Relaxed structures from a DFT study of these cases:
- dicarbonyl(cyclopentadienyl)(ethyl)ruthenium adsorbed on bare Co(0001)
- the reaction RuCpEt(CO)2 → Ru(C5H5)Et(CO)* + CO* (RuCpEt(CO)2 = dicarbonyl(cyclopentadienyl)(ethyl)ruthenium) on bare Co(0001)
- the reaction RuCpEt(CO)2 → C9H9O2Ru* + H* (by C-H scission; RuCpEt(CO)2 = dicarbonyl(cyclopentadienyl)(ethyl)ruthenium) on bare Co(0001)
- the reaction RuCpEt(CO)2 → Ru(C5H5)(CO)2* + Et* (RuCpEt(CO)2 = dicarbonyl(cyclopentadienyl)(ethyl)ruthenium) on bare Co(0001)

They can include metastable forms and reference structures, such as a clean host or a free molecule. Learned potentials proposed many of the starting structures, and made any amorphous part.

A slab (C9Co64H10O2Ru, net moment 114.1 μB), relaxed in r2SCAN+rVV10 with the first 32 atoms held:
86
Lattice="9.8533 0 0 -4.9267 8.5332 0 0 0 27.5" pbc="T T F"
Co 0 1.422 6
Co 2.463 1.422 6
Co 4.927 1.422 6
Co 7.39 1.422 6
Co -1.232 3.556 6
Co 1.232 3.556 6
Co 3.695 3.556 6
Co 6.158 3.556 6
Co -2.463 5.689 6
Co 0 5.689 6
Co 2.463 5.689 6
Co 4.927 5.689 6
Co -3.695 7.822 6
Co -1.232 7.822 6
Co 1.232 7.822 6
Co 3.695 7.822 6
Co 1.232 0.711 8.001
Co 3.695 0.711 8.001
Co 6.158 0.711 8.001
Co 8.622 0.711 8.001
Co 0 2.844 8.001
Co 2.463 2.844 8.001
Co 4.927 2.844 8.001
Co 7.39 2.844 8.001
Co -1.232 4.978 8.001
Co 1.232 4.978 8.001
Co 3.695 4.978 8.001
Co 6.158 4.978 8.001
Co -2.463 7.111 8.001
Co 0 7.111 8.001
Co 2.463 7.111 8.001
Co 4.927 7.111 8.001
Co 6.153 3.561 10.038
Co 0 5.692 10.043
Co 2.461 5.698 10.046
Co -1.237 7.827 10.043
Co 0.001 1.43 10.08
Co 2.446 1.434 10.09
Co 4.936 1.42 10.066
Co 7.39 1.412 10.082
Co 1.233 3.548 10.081
Co -1.225 3.555 10.057
Co 3.676 3.552 10.064
Co -2.463 5.695 10.051
Co 4.926 5.704 10.053
Co -3.701 7.828 10.076
Co 1.231 7.838 10.066
Co 3.704 7.828 10.075
Co 3.708 0.681 11.96
Co -0.018 2.857 12.019
Co 4.929 2.863 11.955
Co 7.383 2.875 11.952
Co -1.23 4.989 11.968
Co 1.23 4.994 11.966
Co 3.7 4.993 11.958
Co 6.156 4.988 11.959
Co -2.458 7.105 11.971
Co -0.006 7.1 11.963
Co 2.457 7.094 11.962
Co 4.932 7.127 12.04
Co 1.226 0.68 12.082
Co 6.14 0.706 12.061
Co 8.609 0.697 12.062
Co 2.485 2.868 12.076
C 7.877 0.764 13.715
C 1.58 1.555 13.673
H -0.365 3.288 14.095
O 2.464 2.238 14.158
O 6.813 0.826 14.28
Ru -0.024 0.554 14.42
H 5.133 5.981 14.45
C -0.494 2.627 14.978
C 5.125 6.86 15.082
H -2.579 7.464 15.133
H 8.29 2.652 15.197
C -3.594 7.631 15.467
H 2.966 7.099 15.584
C 3.986 7.431 15.71
H 1.366 3.201 15.96
C 0.289 3.234 16.127
H 0.008 4.287 16.248
C 0.903 0.125 16.358
C 9.336 0.002 16.5
H 1.538 0.849 16.842
H 8.695 0.629 17.1
H 0.072 2.737 17.076

A slab (C9Co64H10O2Ru, net moment 114.1 μB), relaxed in r2SCAN+rVV10 with the first 32 atoms held:
86
Lattice="9.8533 0 0 -4.9267 8.5332 0 0 0 27.5" pbc="T T F"
Co 0 1.422 6
Co 2.463 1.422 6
Co 4.927 1.422 6
Co 7.39 1.422 6
Co -1.232 3.556 6
Co 1.232 3.556 6
Co 3.695 3.556 6
Co 6.158 3.556 6
Co -2.463 5.689 6
Co 0 5.689 6
Co 2.463 5.689 6
Co 4.927 5.689 6
Co -3.695 7.822 6
Co -1.232 7.822 6
Co 1.232 7.822 6
Co 3.695 7.822 6
Co 1.232 0.711 8.001
Co 3.695 0.711 8.001
Co 6.158 0.711 8.001
Co 8.622 0.711 8.001
Co 0 2.844 8.001
Co 2.463 2.844 8.001
Co 4.927 2.844 8.001
Co 7.39 2.844 8.001
Co -1.232 4.978 8.001
Co 1.232 4.978 8.001
Co 3.695 4.978 8.001
Co 6.158 4.978 8.001
Co -2.463 7.111 8.001
Co 0 7.111 8.001
Co 2.463 7.111 8.001
Co 4.927 7.111 8.001
Co -0.01 5.698 10.046
Co 2.459 5.686 10.042
Co -3.698 7.827 10.044
Co 3.694 7.825 10.042
Co -0.01 1.447 10.058
Co 2.466 1.432 10.069
Co 4.917 1.425 10.126
Co 7.367 1.42 10.057
Co 1.223 3.549 10.087
Co -1.225 3.561 10.063
Co 3.694 3.558 10.073
Co 6.138 3.555 10.053
Co -2.469 5.696 10.05
Co 4.915 5.689 10.061
Co -1.24 7.85 10.072
Co 1.224 7.839 10.062
Co 1.22 0.683 11.941
Co 8.625 0.693 11.941
Co 7.388 2.867 11.941
Co -1.245 4.999 11.975
Co 1.235 5.015 11.961
Co 3.698 4.975 11.999
Co 6.162 4.978 11.964
Co -2.459 7.124 11.981
Co -0.019 7.108 11.96
Co 2.476 7.097 11.952
Co 4.932 7.109 11.969
Co 3.697 0.736 12.147
Co 6.21 0.685 12.051
Co -0.029 2.843 12.071
Co 2.445 2.841 12.051
Co 4.919 2.866 12.095
C 4.896 1.373 13.586
C 1.64 2.629 13.705
O 5.87 0.831 14.116
O 0.523 2.688 14.181
H 2.416 0.051 14.34
Ru 3.499 2.559 14.439
H 5.029 5.28 14.425
C 4.54 4.571 15.079
H 2.431 5.295 15.096
C 2.812 0.607 15.197
H 3.727 0.098 15.504
C 3.171 4.591 15.452
H 6.19 3.169 15.627
C 5.161 3.474 15.743
H 0.884 1.173 16.038
C 1.779 0.61 16.306
C 2.942 3.514 16.354
C 4.187 2.829 16.543
H -3.463 8.113 16.505
H 2.001 3.275 16.823
H 2.166 1.008 17.247
H 4.355 1.971 17.174

A slab (C9Co64H10O2Ru, net moment 114.5 μB), relaxed in r2SCAN+rVV10 with the first 32 atoms held:
86
Lattice="9.8533 0 0 -4.9267 8.5332 0 0 0 27.5" pbc="T T F"
Co 0 1.422 6
Co 2.463 1.422 6
Co 4.927 1.422 6
Co 7.39 1.422 6
Co -1.232 3.556 6
Co 1.232 3.556 6
Co 3.695 3.556 6
Co 6.158 3.556 6
Co -2.463 5.689 6
Co 0 5.689 6
Co 2.463 5.689 6
Co 4.927 5.689 6
Co -3.695 7.822 6
Co -1.232 7.822 6
Co 1.232 7.822 6
Co 3.695 7.822 6
Co 1.232 0.711 8.001
Co 3.695 0.711 8.001
Co 6.158 0.711 8.001
Co 8.622 0.711 8.001
Co 0 2.844 8.001
Co 2.463 2.844 8.001
Co 4.927 2.844 8.001
Co 7.39 2.844 8.001
Co -1.232 4.978 8.001
Co 1.232 4.978 8.001
Co 3.695 4.978 8.001
Co 6.158 4.978 8.001
Co -2.463 7.111 8.001
Co 0 7.111 8.001
Co 2.463 7.111 8.001
Co 4.927 7.111 8.001
Co 0 5.689 10.045
Co -0.013 1.418 10.065
Co 2.457 1.427 10.053
Co 4.934 1.417 10.082
Co 7.376 1.43 10.123
Co -1.25 3.55 10.07
Co 1.23 3.56 10.051
Co 3.694 3.556 10.054
Co 6.166 3.551 10.081
Co -2.469 5.697 10.054
Co 2.459 5.689 10.052
Co 4.92 5.691 10.053
Co -3.698 7.824 10.063
Co -1.241 7.823 10.054
Co 1.228 7.841 10.071
Co 3.692 7.835 10.065
Co 1.232 0.712 11.983
Co 3.68 0.707 11.971
Co 8.631 0.703 12.039
Co 2.46 2.844 11.982
Co 0.025 2.861 11.952
Co 4.902 2.859 11.974
Co -1.23 4.99 11.962
Co 1.224 4.982 11.988
Co 3.693 4.982 11.983
Co 6.154 4.993 11.971
Co -2.469 7.114 11.986
Co -0.01 7.104 11.962
Co 2.462 7.08 11.953
Co 4.926 7.11 11.982
Co 6.139 0.693 12.092
Co 7.396 2.871 12.09
H 8.468 0.789 13.914
C 7.506 1.354 13.926
C 6.274 0.718 14.393
C 7.447 2.741 14.388
H -1.583 3.442 14.396
H 1.154 8.188 14.409
H 0.368 1.716 14.918
C 5.454 1.732 15.002
C 6.16 2.949 15
H 4.449 1.58 15.367
H 5.792 3.898 15.36
H 4.128 8.108 15.724
H 1.435 0.691 15.857
C 0.519 1.292 15.917
Ru 7.327 1.474 16.322
C 9.21 0.436 16.385
H 0.714 2.123 16.599
H 9.406 0.045 17.383
C 6.72 0.309 17.619
C 7.967 2.581 17.649
O 1.409 8.122 18.427
O -1.498 3.275 18.479

A slab (C9Co64H10O2Ru, net moment 114.1 μB), relaxed in r2SCAN+rVV10 with the first 32 atoms held:
86
Lattice="9.8533 0 0 -4.9267 8.5332 0 0 0 27.5" pbc="T T F"
Co 0 1.422 6
Co 2.463 1.422 6
Co 4.927 1.422 6
Co 7.39 1.422 6
Co -1.232 3.556 6
Co 1.232 3.556 6
Co 3.695 3.556 6
Co 6.158 3.556 6
Co -2.463 5.689 6
Co 0 5.689 6
Co 2.463 5.689 6
Co 4.927 5.689 6
Co -3.695 7.822 6
Co -1.232 7.822 6
Co 1.232 7.822 6
Co 3.695 7.822 6
Co 1.232 0.711 8.001
Co 3.695 0.711 8.001
Co 6.158 0.711 8.001
Co 8.622 0.711 8.001
Co 0 2.844 8.001
Co 2.463 2.844 8.001
Co 4.927 2.844 8.001
Co 7.39 2.844 8.001
Co -1.232 4.978 8.001
Co 1.232 4.978 8.001
Co 3.695 4.978 8.001
Co 6.158 4.978 8.001
Co -2.463 7.111 8.001
Co 0 7.111 8.001
Co 2.463 7.111 8.001
Co 4.927 7.111 8.001
Co -0.009 1.421 10.035
Co 7.377 1.421 10.043
Co -1.231 3.555 10.042
Co -2.461 5.699 10.047
Co -0.001 5.695 10.044
Co 2.459 5.693 10.041
Co 1.227 7.824 10.037
Co 2.472 1.426 10.106
Co 4.9 1.421 10.102
Co 3.69 3.544 10.08
Co 6.14 3.547 10.051
Co 1.24 3.552 10.068
Co 4.923 5.705 10.058
Co -3.705 7.83 10.096
Co -1.251 7.846 10.091
Co 3.702 7.822 10.059
Co 6.169 4.956 11.929
Co 6.162 0.678 11.964
Co 8.607 0.709 11.953
Co 1.173 0.76 12.014
Co 0.01 2.847 11.971
Co 7.412 2.833 11.953
Co 4.961 2.858 12.042
Co -1.209 4.972 11.955
Co 1.233 4.988 11.964
Co 3.667 5.006 11.95
Co -2.449 7.054 12.042
Co -0.009 7.118 11.963
Co 2.464 7.118 11.97
Co 2.449 2.881 12.112
Co 4.904 7.073 12.08
Co 3.676 0.718 12.174
C -3.325 8.308 13.516
C 3.656 2.376 13.589
O -3.669 7.149 13.851
O 4.624 2.925 14.121
Ru 2.08 1.454 14.413
H 0.018 3.774 14.445
H -0.624 8.365 14.354
H 8.973 1.295 14.957
C 0.493 3.048 15.092
C 3.751 0.25 15.205
C 0.009 1.743 15.379
H 4.408 0.99 15.664
H -2.243 6.96 15.737
C 1.696 3.246 15.828
H 2.318 4.129 15.795
C -1.527 7.664 16.162
C 0.913 1.125 16.284
H -0.619 7.097 16.403
C 1.955 2.069 16.568
H 0.814 0.135 16.699
H -1.931 8.03 17.109
H 2.793 1.91 17.228

A slab (C9Co64H10O2Ru, net moment 114.1 μB), relaxed in r2SCAN+rVV10 with the first 32 atoms held:
86
Lattice="9.8533 0 0 -4.9267 8.5332 0 0 0 27.5" pbc="T T F"
Co 0 1.422 6
Co 2.463 1.422 6
Co 4.927 1.422 6
Co 7.39 1.422 6
Co -1.232 3.556 6
Co 1.232 3.556 6
Co 3.695 3.556 6
Co 6.158 3.556 6
Co -2.463 5.689 6
Co 0 5.689 6
Co 2.463 5.689 6
Co 4.927 5.689 6
Co -3.695 7.822 6
Co -1.232 7.822 6
Co 1.232 7.822 6
Co 3.695 7.822 6
Co 1.232 0.711 8.001
Co 3.695 0.711 8.001
Co 6.158 0.711 8.001
Co 8.622 0.711 8.001
Co 0 2.844 8.001
Co 2.463 2.844 8.001
Co 4.927 2.844 8.001
Co 7.39 2.844 8.001
Co -1.232 4.978 8.001
Co 1.232 4.978 8.001
Co 3.695 4.978 8.001
Co 6.158 4.978 8.001
Co -2.463 7.111 8.001
Co 0 7.111 8.001
Co 2.463 7.111 8.001
Co 4.927 7.111 8.001
Co 7.376 1.427 10.045
Co 3.689 3.557 10.05
Co 6.15 3.558 10.049
Co 2.461 5.688 10.043
Co 3.694 7.829 10.04
Co 0.003 1.433 10.087
Co 2.456 1.415 10.074
Co 4.896 1.416 10.072
Co -1.229 3.548 10.064
Co 1.21 3.549 10.056
Co -2.472 5.706 10.053
Co -0.009 5.71 10.058
Co 4.92 5.697 10.06
Co -3.695 7.82 10.07
Co -1.238 7.829 10.126
Co 1.213 7.82 10.06
Co -1.252 4.971 11.943
Co 1.248 4.978 11.943
Co 2.481 7.108 11.949
Co 6.151 0.73 11.957
Co 8.589 0.689 11.961
Co 4.921 2.838 11.979
Co 7.364 2.848 11.973
Co 2.484 2.863 11.954
Co 3.699 4.976 11.975
Co 6.159 4.98 11.965
Co 4.924 7.108 11.987
Co 1.222 0.714 12.052
Co -0.015 2.872 12.069
Co -2.491 7.115 12.079
Co 0.048 7.079 12.051
Co 3.681 0.704 12.155
C -1.102 7.998 13.624
C 0.914 1.49 13.683
O -0.167 7.361 14.112
O 0.265 2.38 14.193
Ru 2.071 0.009 14.444
H 3.07 2.579 14.409
H 6.008 5.609 14.558
H 5.212 1.468 14.791
H 4.194 7.57 14.87
C 3.105 1.799 15.179
C -3.723 6.496 15.163
C 5.166 7.524 15.343
C 4.537 1.623 15.638
C -2.58 6.825 15.949
H 2.456 2.138 15.99
H -1.661 6.261 15.988
H 4.876 2.525 16.161
H 4.674 0.774 16.312
C -4.145 8.483 16.252
H 0.292 0.852 16.585
C -2.845 8.034 16.634
H 2.753 0.005 17.31

A slab (C9Co64H10O2Ru, net moment 114.5 μB), relaxed in r2SCAN+rVV10 with the first 32 atoms held:
86
Lattice="9.8533 0 0 -4.9267 8.5332 0 0 0 27.5" pbc="T T F"
Co 0 1.422 6
Co 2.463 1.422 6
Co 4.927 1.422 6
Co 7.39 1.422 6
Co -1.232 3.556 6
Co 1.232 3.556 6
Co 3.695 3.556 6
Co 6.158 3.556 6
Co -2.463 5.689 6
Co 0 5.689 6
Co 2.463 5.689 6
Co 4.927 5.689 6
Co -3.695 7.822 6
Co -1.232 7.822 6
Co 1.232 7.822 6
Co 3.695 7.822 6
Co 1.232 0.711 8.001
Co 3.695 0.711 8.001
Co 6.158 0.711 8.001
Co 8.622 0.711 8.001
Co 0 2.844 8.001
Co 2.463 2.844 8.001
Co 4.927 2.844 8.001
Co 7.39 2.844 8.001
Co -1.232 4.978 8.001
Co 1.232 4.978 8.001
Co 3.695 4.978 8.001
Co 6.158 4.978 8.001
Co -2.463 7.111 8.001
Co 0 7.111 8.001
Co 2.463 7.111 8.001
Co 4.927 7.111 8.001
Co -0.003 1.425 10.058
Co 2.459 1.425 10.063
Co 4.922 1.426 10.057
Co 7.387 1.427 10.055
Co -1.236 3.56 10.065
Co 1.228 3.557 10.058
Co 3.691 3.558 10.06
Co 6.154 3.559 10.062
Co -2.467 5.69 10.064
Co -0.007 5.69 10.061
Co 2.459 5.699 10.074
Co 4.924 5.692 10.063
Co -3.7 7.825 10.061
Co -1.236 7.825 10.057
Co 1.235 7.819 10.072
Co 3.684 7.82 10.077
Co 1.233 0.715 11.987
Co 3.692 0.716 11.981
Co 6.15 0.722 11.972
Co 8.622 0.726 11.976
Co -0.004 2.843 11.987
Co 2.461 2.845 11.989
Co 4.924 2.845 11.988
Co 7.386 2.847 11.985
Co -1.238 4.98 11.993
Co 1.224 4.969 11.974
Co 3.696 4.969 11.98
Co 6.156 4.978 11.989
Co -2.465 7.115 11.984
Co -0.014 7.116 11.978
Co 2.458 7.112 12.043
Co 4.937 7.117 11.988
H 2.198 7.365 13.98
H 4.742 7.338 14.509
H 3.934 0.162 14.732
H 2.793 5.813 14.651
H 6.41 1.179 14.812
C 2.648 6.872 14.878
H 8.787 0.091 15.331
O -0.323 4.673 15.268
C 3.956 7.537 15.256
C 4.552 0.253 15.615
C 0.226 5.615 15.639
C 5.855 0.802 15.663
H 4.33 7.164 16.213
Ru 1.062 7.132 16.305
C -0.738 8.395 16.945
C 6.322 0.74 17.004
H -1.676 7.951 17.24
H 7.271 1.102 17.366
C 2.054 6.083 17.459
C 5.277 0.162 17.796
O 2.673 5.45 18.196
H 0.39 8.519 18.86

A slab (C9Co64H10O2Ru, net moment 114.7 μB), relaxed in r2SCAN+rVV10 with the first 32 atoms held:
86
Lattice="9.8533 0 0 -4.9267 8.5332 0 0 0 27.5" pbc="T T F"
Co 0 1.422 6
Co 2.463 1.422 6
Co 4.927 1.422 6
Co 7.39 1.422 6
Co -1.232 3.556 6
Co 1.232 3.556 6
Co 3.695 3.556 6
Co 6.158 3.556 6
Co -2.463 5.689 6
Co 0 5.689 6
Co 2.463 5.689 6
Co 4.927 5.689 6
Co -3.695 7.822 6
Co -1.232 7.822 6
Co 1.232 7.822 6
Co 3.695 7.822 6
Co 1.232 0.711 8.001
Co 3.695 0.711 8.001
Co 6.158 0.711 8.001
Co 8.622 0.711 8.001
Co 0 2.844 8.001
Co 2.463 2.844 8.001
Co 4.927 2.844 8.001
Co 7.39 2.844 8.001
Co -1.232 4.978 8.001
Co 1.232 4.978 8.001
Co 3.695 4.978 8.001
Co 6.158 4.978 8.001
Co -2.463 7.111 8.001
Co 0 7.111 8.001
Co 2.463 7.111 8.001
Co 4.927 7.111 8.001
Co 4.925 1.432 10.039
Co 7.383 1.431 10.04
Co -1.233 3.561 10.043
Co 3.685 3.557 10.033
Co -1.237 7.822 10.03
Co 0.003 1.429 10.054
Co 2.449 1.424 10.054
Co 1.229 3.575 10.061
Co 6.157 3.592 10.093
Co -2.488 5.689 10.096
Co 0 5.685 10.057
Co 2.442 5.703 10.079
Co 4.948 5.684 10.102
Co -3.705 7.83 10.065
Co 1.235 7.828 10.064
Co 3.687 7.811 10.075
Co 3.7 0.708 11.949
Co 3.676 4.957 11.943
Co 1.234 0.713 12.013
Co 6.151 0.724 11.966
Co 8.623 0.747 11.958
Co -0.011 2.847 11.969
Co 2.463 2.835 11.956
Co 4.912 2.841 11.952
Co 7.404 2.844 11.962
Co -1.245 4.986 11.975
Co -2.457 7.117 12.005
Co -0.009 7.123 11.951
Co 4.901 7.119 12.043
Co 1.209 4.964 12.109
Co 2.453 7.13 12.052
Co 6.18 4.993 12.323
H 6.053 3.925 13.662
C 0.983 4.981 13.823
C 4.285 7.133 13.854
Ru -3.679 6.853 14.214
H 3.711 4.527 14.447
O 3.21 7.298 14.362
C 5.884 4.743 14.499
H -1.042 8.39 14.503
H 1.612 1.274 14.814
O 0.83 4.984 14.972
C 4.554 4.338 15.12
H 6.716 4.45 15.147
C -1.911 8.082 15.066
C 1.819 0.301 15.237
H 4.536 3.268 15.364
H -1.301 6.084 15.843
C -2.046 6.863 15.782
H 4.352 4.9 16.035
C -3.973 8.088 16.093
C -3.32 6.881 16.436
H 4.89 8.384 16.402
H 6.137 6.107 17.074

A slab (C9Co64H10O2Ru, net moment 114.2 μB), relaxed in r2SCAN+rVV10 with the first 32 atoms held:
86
Lattice="9.8533 0 0 -4.9267 8.5332 0 0 0 27.5" pbc="T T F"
Co 0 1.422 6
Co 2.463 1.422 6
Co 4.927 1.422 6
Co 7.39 1.422 6
Co -1.232 3.556 6
Co 1.232 3.556 6
Co 3.695 3.556 6
Co 6.158 3.556 6
Co -2.463 5.689 6
Co 0 5.689 6
Co 2.463 5.689 6
Co 4.927 5.689 6
Co -3.695 7.822 6
Co -1.232 7.822 6
Co 1.232 7.822 6
Co 3.695 7.822 6
Co 1.232 0.711 8.001
Co 3.695 0.711 8.001
Co 6.158 0.711 8.001
Co 8.622 0.711 8.001
Co 0 2.844 8.001
Co 2.463 2.844 8.001
Co 4.927 2.844 8.001
Co 7.39 2.844 8.001
Co -1.232 4.978 8.001
Co 1.232 4.978 8.001
Co 3.695 4.978 8.001
Co 6.158 4.978 8.001
Co -2.463 7.111 8.001
Co 0 7.111 8.001
Co 2.463 7.111 8.001
Co 4.927 7.111 8.001
Co -1.239 3.561 10.043
Co 2.463 5.692 10.038
Co 4.927 5.686 10.023
Co 3.692 7.831 10.039
Co 0.008 1.423 10.062
Co 2.464 1.421 10.082
Co 4.932 1.421 10.075
Co 7.387 1.416 10.068
Co 3.698 3.537 10.084
Co 1.241 3.553 10.058
Co 6.146 3.554 10.071
Co -2.466 5.713 10.078
Co -0.002 5.69 10.05
Co -3.696 7.826 10.087
Co -1.251 7.824 10.082
Co 1.222 7.834 10.062
Co 3.695 4.98 11.945
Co 2.467 7.11 11.949
Co 3.697 0.721 12.012
Co 6.187 0.714 12.041
Co 8.634 0.693 11.981
Co -0.016 2.86 11.96
Co 2.433 2.883 12.021
Co 7.412 2.862 11.96
Co -1.236 4.976 11.976
Co 1.238 4.993 11.961
Co 6.136 4.986 11.963
Co 0.008 7.084 11.96
Co 4.912 7.095 11.977
Co 1.221 0.761 12.065
Co 4.94 2.838 12.074
Co -2.435 7.097 12.138
C 5.012 1.394 13.725
H 5.857 0.688 13.944
C 1.563 1.184 13.874
H 4.13 0.793 14.02
C -2.102 7.059 13.997
Ru -3.959 7.838 14.172
O 1.899 2.148 14.497
H 4.387 3.335 14.55
C 5.13 2.552 14.731
H 6.122 3.007 14.691
H 3.642 5.88 14.723
O -1.257 6.705 14.75
H 3.093 8.493 15.033
C 4.274 6.603 15.217
C 3.979 7.987 15.387
H 4.956 2.182 15.748
H 6.058 5.407 15.83
C 5.543 6.355 15.81
C 0.127 0.047 16.117
H 0.206 1.089 16.386
C -3.836 7.577 16.388
H -2.9 7.709 16.907

A slab (C9Co64H10O2Ru, net moment 114.3 μB), relaxed in r2SCAN+rVV10 with the first 32 atoms held:
86
Lattice="9.8533 0 0 -4.9267 8.5332 0 0 0 27.5" pbc="T T F"
Co 0 1.422 6
Co 2.463 1.422 6
Co 4.927 1.422 6
Co 7.39 1.422 6
Co -1.232 3.555 6
Co 1.232 3.555 6
Co 3.695 3.555 6
Co 6.158 3.555 6
Co -2.463 5.689 6
Co 0 5.689 6
Co 2.463 5.689 6
Co 4.927 5.689 6
Co -3.695 7.822 6
Co -1.232 7.822 6
Co 1.232 7.822 6
Co 3.695 7.822 6
Co 1.232 0.711 8.001
Co 3.695 0.711 8.001
Co 6.158 0.711 8.001
Co 8.622 0.711 8.001
Co 0 2.844 8.001
Co 2.463 2.844 8.001
Co 4.927 2.844 8.001
Co 7.39 2.844 8.001
Co -1.232 4.978 8.001
Co 1.232 4.978 8.001
Co 3.695 4.978 8.001
Co 6.158 4.978 8.001
Co -2.463 7.111 8.001
Co 0 7.111 8.001
Co 2.463 7.111 8.001
Co 4.927 7.111 8.001
Co 3.716 3.549 10.047
Co -2.453 5.68 10.037
Co 0.004 5.69 10.044
Co 2.453 5.676 10.042
Co 4.939 5.688 10.034
Co -3.695 7.822 10.032
Co 1.226 7.838 10.044
Co 3.702 7.831 10.046
Co -0.005 1.439 10.1
Co 2.483 1.409 10.073
Co 4.905 1.429 10.131
Co 7.383 1.411 10.058
Co -1.213 3.543 10.072
Co 6.148 3.538 10.07
Co 1.203 3.556 10.076
Co -1.24 7.848 10.072
Co 2.474 2.876 11.925
Co 7.427 2.868 11.945
Co 3.727 4.99 11.932
Co -0.023 7.099 11.923
Co 2.459 7.116 11.921
Co 4.938 7.086 11.941
Co 1.217 0.658 12.003
Co 6.142 0.709 12.013
Co 8.581 0.686 12.015
Co -1.24 4.962 11.967
Co 1.241 5.03 12.022
Co 6.185 4.969 11.956
Co -2.465 7.106 11.959
Co 4.913 2.866 12.125
Co 3.664 0.696 12.209
Co 0.037 2.83 12.316
C 0.045 1.107 13.577
C 1.295 3.685 13.636
H 6.135 0.774 13.865
C 5.105 1.234 13.857
O 8.97 0.532 14.136
Ru 1.761 1.887 14.144
O 1.43 4.799 14.133
C 4.958 2.579 14.403
H 5.72 3.349 14.366
C 4.043 0.443 14.484
H -0.875 7.895 14.526
H -1.313 2.642 15.343
C 3.894 2.584 15.325
C 3.381 1.256 15.459
H -0.387 4.103 15.703
H 3.623 3.428 15.943
C 0.728 2.262 15.996
C -0.556 3.068 16.003
H 2.867 0.871 16.33
H 0.547 1.244 16.359
H 1.473 2.731 16.645
H -0.983 3.088 17.013
